Simulation summary

formula; space group; case; method; remark; result; measured
Ge1 Ta2 Ti1; Cmcm, no. 63; -; HSE06; -; density of states within about 0.2 eV of the Fermi energy 0.505 states/eV per atom; -
Cu3Sn2Sb; P4/mmm; -; OFR2; doubtful; density of states within about 0.2 eV of the Fermi energy 0.403 states/eV per atom; -
Fe1 Nb1 O6 Pb2; Fm-3m, no. 225; -; PBEsol; not the ground state; "density of states within about 0.2 eV of the Fermi energy 0.200 states/eV per atom; spin polarisation of the electronic states near the Fermi level 12.48 %; highest spin magnetic moment among all atomic sites 3.895 μB"; PbFe0.5Nb0.5O3 (alloy, rhombohedral perovskite, R3): ordered moment = 0.8 μB (polycrystal, for Fe, 77 K, neutron diffraction)
Co4 Ga3 Ge1; P4/mmm, no. 123; 10 GPa; HSE06; -; "density of states within about 0.2 eV of the Fermi energy 0.266 states/eV per atom; spin polarisation of the electronic states near the Fermi level -1.45 %; highest spin magnetic moment among all atomic sites 0.954 μB"; -
Ag1 Tl5; P4/mmm, no. 123; -; r2SCAN; -; "density of states within about 0.2 eV of the Fermi energy 0.504 states/eV per atom; GH 4.25 GPa; modulus of elasticity (Hill average) 12.25 GPa; elastic tensor component C11 38.92 GPa; elastic tensor component C12 33.30 GPa; elastic tensor component C13 32.74 GPa"; -
VNi; P4/mmm; +1% uniaxial strain along [001]; WC; -; "density of states within about 0.2 eV of the Fermi energy 0.915 states/eV per atom; average band velocity magnitude at EF 3.644 10⁵ m/s; strain energy 0.714 meV per atom; σ (uniaxial, tension positive) 2.663 GPa"; -
In4 Sc1 Y3; Im-3m, no. 229; in the unit cell of Y3ScAl4; PBEsol; -; density of states within about 0.2 eV of the Fermi energy 0.394 states/eV per atom; -
UOs2; Fd-3m; -; HSE06; -; "density of states within about 0.2 eV of the Fermi energy 0.779 states/eV per atom; spin polarisation of the electronic states near the Fermi level 51.08 %; highest spin magnetic moment among all atomic sites 1.794 μB"; -